Calculated properties

BiCdO2Cl (P4mm) | r2SCAN+rVV10 | net spin moment: 0.00 Bohr magnetons per atom
Ni4MnCl10 (C2/m) | r2SCAN+U (remark: the magnetic order is undecided) | net spin moment: 0.00 Bohr magnetons per atom
layered perovskite Rb2NiF4 | r2SCAN+U | net spin moment: 0.00 Bohr magnetons per atom
CsRbTl2F6 (R3) | DFT-r2SCAN | net spin moment: 0.00 Bohr magnetons per atom